{"formula": "Cu5Ni3", "sg": "Cmmm", "xc": "PBEsol+DMFT", "largest lasting moment of a d shell in the paramagnet [μB]": 0.260, "largest instantaneous moment of a d shell [μB]": 0.993, "mass enhancement of the quasiparticles": 1.737}